| compound | space group | method | ρ [g/cm^3] | formation energy with respect to competing phases [meV per atom] | atomisation energy per atom [eV/atom] | density of states at the Fermi level [per eV per atom] |
|---|---|---|---|---|---|---|
| Li3Sc5S8 | R-3m | r²SCAN | 2.96 | -5 | 5.10 | 0.25 |